DFT results

According to r2SCAN+rVV10, the ligand transfer F* + AlCl(CH3)2 → Cl* + AlF(CH3)2, which hands Cl to a top Hf atom (originally bonded to 6 F) on amorphous HfF4 (1.39 nm² cell) (remark: one site of one small amorphous model) has a Bader charge of the reacting F atom at the transition state of -0.71 e, a Bader charge of the reacting Hf atom at the transition state of 2.83 e, a Bader charge of the reacting Al atom at the transition state of 2.39 e and a Bader charge of the reacting Cl atom at the transition state of -0.62 e.